| formula | system | functional | remark | Ea relative to separately adsorbed reactants [eV] |
|---|---|---|---|---|
| reaction Ru(EtCp)(dmpd)* + O* → Ru(EtCp)* + CH3C(CH2)CHC(CH3)CH2O* on Ru(0001) precovered with 7.5 O per nm² | 1.59 nm² cell, dmpd: 2,4-dimethylpentadienyl | optB88-vdW//rev-vdW-DF2 | the same calculation in rev-vdW-DF2 missed its lab check on clean surfaces' barriers; the barrier may be too low, as DFT didn't follow the whole path; the path may rise further; only an estimate, as no saddle converged | 3.12 |